Simulation summary

1. Ga1 Mn1 V1 [P63/mmc]: r2SCAN + SOC MCA constant -0.075 MJ/m³, magnetic anisotropy energy (MAE) -0.0099 meV per magnetic atom, spin magnetization μ₀M 0.41 T
2. O6 Ta2 Zn1 [P321]: r2SCAN polaron mass for holes 6.0 m_0